Simulation summary

| Compound | Space group | Theory | Remark | Average volume per atom [Å³ per atom] |
|---|---|---|---|---|
| Hf3TiNi4Si4 | P-43m | MACE-MPA-0 (machine-learned potential) | - | 16 |
| L12 YbAl3 | - | DFT-r2SCAN | - | 18 |
| Na6AsPS8 | Pm | DFT-PBEsol | - | 26 |
| Ca2MnI6 | R-3 | rVV10 | - | 38 |
| ZnSnSiO5 | C2/c | SevenNet-0 (machine-learned potential) | - | 13 |
| PtAu5Cu6 | Immm | DFT-r2SCAN | - | 14 |
| Pd4Pt4Si3Ge | I4mm | SOGGA | - | 15 |
| Li3PdGa2Al3 | P-62m | DFT-r2SCAN | - | 15 |
| Ti3PdNi2 | P4/mmm | PET-OMat-S (machine-learned potential) | - | 14 |
| SrCa5Se6 | P-62m | DFT-HSE06 | - | 27 |
| Al5N3As2 | C2 | DFT-PBEsol | - | 14 |
| Sr3GeN3 | R-3 | MACE-MPA-0 (machine-learned potential) | - | 19 |
| FeCu3PtPd4 | Fmm2 | DFT-PBEsol | - | 13 |
| Ta2Nb2N5 | Cm | DFT-PBEsol | - | 11 |
| MgTi2Co3 | P4/mmm | DFT-r2SCAN | - | 13 |
| AgSbSe3 | C2/m | DFT-PBEsol | - | 26 |
| Co8Al | I4/mmm | DFT-PBEsol | - | 11 |
| BaSrGe3 | Cmcm | DFT-r2SCAN | - | 29 |
| Cu3Al2InSe6 | C2 | HSE06+D3(BJ) | - | 21 |
| Pb3Zn2S5 | C2/m | DFT-PBEsol | - | 24 |
| SrMn2SiGe | Cmcm | SevenNet-l3i5 (machine-learned potential) | doubtful: it relaxed to a cell whose proportions differ from the given one's by over 8% | 19 |
| ZrTiGe | I4/mmm | DFT-r2SCAN | - | 18 |
| Ta2Rh | I4/mcm | DFT-PBEsol | - | 17 |
| Ga2Sn2Bi | I4/mmm | DFT-PBEsol | - | 25 |
| SrMgPd2 | R-3m | PET-MAD-S 1.6 (machine-learned potential) | - | 23 |
| LaPt2Si2 | Fmmm | MS0 | - | 18 |
| SrPb2B3P3O15 | C2 | MACE-MPA-0 (machine-learned potential) | - | 12 |
| WRh8 | I4/mmm | DFT-HSE06 | - | 14 |
| ScRuCoP2 | I-4m2 | r2SCAN+rVV10 | - | 14 |
| Ba2SO5 | C2 | MACE-MPA-0 (machine-learned potential) | - | 19 |
| GdLaO2 | R-3m | DFT-PBEsol | - | 15 |
| Ba3TaNbTiO9 | P3m1 | DFT-r2SCAN | - | 13 |